Crystal & Symmetry & Method & Margin from the conduction edge up to the lowest empty d level by G0W0 from HSE06 [eV] \\
\hline
orthorhombic NiAgF₃ & Cmcm & spin-polarised G0W0@HSE06 & 2.27 \\